When a pair made of a substitutional Sb atom and a substitutional S atom (Sb_Si–S_Si) in diamond cubic Si (charge state +1) is calculated with DFT (r2SCAN) (remark: such values missed their lab check; one k-point can split like atoms by about 0.3 eV; the frozen core may make Si's shifts 10 to 20% too large), the Si 2p binding-energy shift from the defect-free crystal in the initial-state approximation (average of 3 atoms 2.6 Å from the defect center) is 1.16 eV, the Si 2p binding-energy shift from the defect-free crystal in the initial-state approximation (average of 3 atoms 3.7 Å from the defect center) is 0.31 eV, the Si 2p binding-energy shift from the defect-free crystal in the initial-state approximation (average of 5 atoms 3.8 Å from the defect center) is 0.44 eV, the Si 2p binding-energy shift from the defect-free crystal in the initial-state approximation (average of 3 atoms 4.3 Å from the defect center) is 0.25 eV and the Si 2p binding-energy shift from the defect-free crystal in the initial-state approximation (average of 3 atoms 4.9 Å from the defect center) is 0.25 eV.
We ran DFT (r2SCAN) on a Hf-for-Si substitution (Hf_Si) in alpha-quartz SiO2 in P3_221 (charge state 0) (remark: such values missed their lab check; the frozen core may make Si's shifts 10 to 20% too large) and found that its initial-state Si 2p core-level binding energy shift relative to the pristine crystal for an atom 3.2 Å from the defect center is -0.21 eV and its Si 2p binding-energy shift from the defect-free crystal in the initial-state approximation (average of 3 atoms 3.3 Å from the defect center) is -0.25 eV.
When a pair made of a P-for-Si substitution and a F-for-C substitution (P_Si–F_C) in 4H-SiC in P6_3mc (4H structure, net charge +2, at the C position with 4 Si atoms 1.89 Å away and the Si position with 4 C atoms 1.89 to 1.90 Å away) is calculated with DFT (r2SCAN) (remark: such values missed their lab check), the Si 2p binding-energy shift from the defect-free crystal in the initial-state approximation (average of 2 atoms 2.4 Å from the defect center) is 1.77 eV, the initial-state C 1s core-level binding energy shift relative to the pristine crystal for an atom 2.4 Å from the defect center is 1.43 eV, the initial-state Si 2p core-level binding energy shift relative to the pristine crystal for an atom 2.6 Å from the defect center is 1.58 eV, the initial-state C 1s core-level binding energy shift relative to the pristine crystal for an atom 2.6 Å from the defect center is 1.27 eV, the initial-state C 1s core-level binding energy shift relative to the pristine crystal for an atom 2.7 Å from the defect center is 1.27 eV and the C 1s binding-energy shift from the defect-free crystal in the initial-state approximation (average of 2 atoms 3.0 Å from the defect center) is 0.91 eV.